transition-state theory on optB88-vdW//r²SCAN+rVV10 run on Mo (110), bare, bis(ethylbenzene)molybdenum adsorbed on a full inhibitor layer of trimethoxy(propyl)silane (bound by Si(nPr)(OMe)3 → SiC5H13O2* + CH2O* + ½ H2; 2.0 per nm²), 1.54 nm² surface unit cell (remark: not checked against measurements; with estimated vibrations) finished: Arrhenius activation energy for molecular desorption (250 °C) = 0.98 eV, log10 of the first-order rate constant for molecular desorption in s⁻¹ at 150 °C = 6.7, log10 of the first-order rate constant for molecular desorption in s⁻¹ at 250 °C = 9.0, log10 of the first-order rate constant for molecular desorption in s⁻¹ at 350 °C = 10.5
transition-state theory on HSE06-D3(BJ)//r²SCAN+rVV10 run on native oxide of Co metal (wurtzite CoO(0001) model, 5.7 bridging OH groups per nm²), tricarbonyl(trimethylenemethane)ruthenium adsorbed on a full inhibitor layer of acetylacetone (enol) (bound by Hacac + OH* → C5H7O2* + H2O; 2.8 per nm²), less one molecule per cell,, 1.40 nm² surface unit cell (remark: not checked against measurements; with estimated vibrations) finished: Arrhenius activation energy for molecular desorption (250 °C) = 0.54 eV, log10 of the first-order rate constant for molecular desorption in s⁻¹ at 150 °C = 11.1, log10 of the first-order rate constant for molecular desorption in s⁻¹ at 250 °C = 12.3
transition-state theory on ωB97M-V//r²SCAN+rVV10 run on bare noncrystalline Al2O3, tetrakis(dimethylamido)hafnium adsorbed on a full inhibitor layer of (dimethylamino)trimethylsilane (bound by SiMe3(NMe2) → SiC4H12N* + CH3*; 0.9 per nm²), 1.11 nm² surface unit cell (remark: not checked against measurements; one patch of a glass that a learned potential made; with estimated vibrations) finished: Arrhenius activation energy for molecular desorption (250 °C) = 1.13 eV, log10 of the first-order rate constant for molecular desorption in s⁻¹ at 150 °C = 5.6, log10 of the first-order rate constant for molecular desorption in s⁻¹ at 250 °C = 8.2, log10 of the first-order rate constant for molecular desorption in s⁻¹ at 350 °C = 9.9
transition-state theory on optB88-vdW//r²SCAN+rVV10 run on bare C54-TiSi2(001) slab, MoCl5 adsorbed on a full inhibitor layer of acetic acid (bound by AcOH → C2H3O2* + H*; 3.2 per nm²), less one molecule per cell,, 1.57 nm² surface unit cell (remark: not checked against measurements; the slab has a lower form; with estimated vibrations) finished: Arrhenius activation energy for molecular desorption (400 °C) = 3.68 eV, log10 of the first-order rate constant for molecular desorption in s⁻¹ at 250 °C = -16.1, log10 of the first-order rate constant for molecular desorption in s⁻¹ at 400 °C = -8.2, log10 of the first-order rate constant for molecular desorption in s⁻¹ at 550 °C = -3.2
transition-state theory on optB88-vdW//r²SCAN+rVV10 run on model ruthenium native oxide, disordered RuO2 on Ru(0001), OH density 3.8 per nm², acetylacetone (enol) adsorbed, 1.57 nm² surface unit cell (remark: not checked against measurements; its electronic state is in doubt; one patch of a glass that a learned potential made) finished: Arrhenius activation energy for molecular desorption (250 °C) = 1.09 eV, log10 of the first-order rate constant for molecular desorption in s⁻¹ at 150 °C = 5.9, log10 of the first-order rate constant for molecular desorption in s⁻¹ at 250 °C = 8.4, log10 of the first-order rate constant for molecular desorption in s⁻¹ at 350 °C = 10.0, log10 of the first-order rate constant for molecular desorption in s⁻¹ at 450 °C = 11.2
transition-state theory on rev-vdW-DF2//r²SCAN+rVV10 run on Ru (0001), bare, HfCl4 adsorbed on a full inhibitor layer of butylphosphonic acid (bound by BuPO3H2 → PC4H10O3* + ½ H2; 5.7 per nm²), 1.57 nm² surface unit cell (remark: not checked against measurements; the reference layer relaxed to a lower form; with estimated vibrations) finished: Arrhenius activation energy for molecular desorption (250 °C) = 0.38 eV, log10 of the first-order rate constant for molecular desorption in s⁻¹ at 150 °C = 12.0, log10 of the first-order rate constant for molecular desorption in s⁻¹ at 250 °C = 12.8
transition-state theory on optB88-vdW//r²SCAN+rVV10 run on Cu (111), bare, MoCl5 adsorbed on a full inhibitor layer of butylphosphonic acid (bound by BuPO3H2 → PC4H10O3* + ½ H2; 5.4 per nm²), less one molecule per cell,, 1.48 nm² surface unit cell (remark: not checked against measurements; each molecule is taken to wait as the bound ion; the adsorbed precursor is ionized, so this holds only at about one per cell; the reference layer relaxed to a lower form; with estimated vibrations) finished: Arrhenius activation energy for molecular desorption (400 °C) = 1.07 eV, log10 of the first-order rate constant for molecular desorption in s⁻¹ at 250 °C = 6.5, log10 of the first-order rate constant for molecular desorption in s⁻¹ at 400 °C = 8.9, log10 of the first-order rate constant for molecular desorption in s⁻¹ at 550 °C = 10.3
transition-state theory on optB88-vdW//r²SCAN+rVV10 run on Ge(100)-p(2×2) (bare surface, buckled dimers), Ge2H6 adsorbed, 1.28 nm² surface unit cell (remark: not checked against measurements) finished: Arrhenius activation energy for molecular desorption (250 °C) = 0.51 eV, log10 of the first-order rate constant for molecular desorption in s⁻¹ at 150 °C = 9.8, log10 of the first-order rate constant for molecular desorption in s⁻¹ at 250 °C = 11.0, log10 of the first-order rate constant for molecular desorption in s⁻¹ at 350 °C = 11.8, log10 of the first-order rate constant for molecular desorption in s⁻¹ at 450 °C = 12.3